formula	space group	case	method	remark	energy relative to the Pm-3m structure [meV/atom]
hexagonal PtPd3	P-6m2, no. 187	-	RPA@r2SCAN	-	18.63
KTaO3	Pm-3m	started as P4mm	r2SCAN	doubtful: the cell's symmetry or starting geometry may have kept it from a lower structure	0.00
Mg3ZnO4	P4/mmm	-	r2SCAN	-	1.79